Computed values

Within LAK ΔSCF on r2SCAN geometries, the O atom (of those within 4 Å) whose 1s level changes most at an O vacancy holding one H (charge -1; with two electrons trapped on metals) in low-density a-InGaZnO4 (ρ = 5.24 g/cm³) (remark: not checked against measurements; a learned potential made the glass; some sites may ionize in a larger cell; some sites include a lasting rearrangement of the glass; most sites are probably less stable than at charge +1) is found to have an intersite spread in the chemical shift of the O 1s photoelectron binding energy (1σ, 30 sites) of 0.43 eV.

Within r2SCAN ΔSCF, the O atom (of those within 4 Å) whose 1s level changes most at an O vacancy holding one H (charge +1) in a-InGaZnO (In:Ga:Zn = 2:1:1) (remark: not checked against measurements; a learned potential made the glass; some sites include a lasting rearrangement of the glass) is found to have an intersite spread in the chemical shift of the O 1s photoelectron binding energy (1σ, 24 sites) of 0.37 eV.

Within HSE06 ΔSCF on r2SCAN geometries, the O atom (of those within 4 Å) whose 1s level changes most at interstitial H (charge -1) in non-crystalline In-Ga oxide of metal composition In:Ga = 2:1 (remark: not checked against measurements; a learned potential made the glass; some sites aren't minima in HSE06; some sites include a lasting rearrangement of the glass; most sites probably have a lower form) is found to have an intersite spread in the chemical shift of the O 1s photoelectron binding energy (1σ, 32 sites) of 0.39 eV.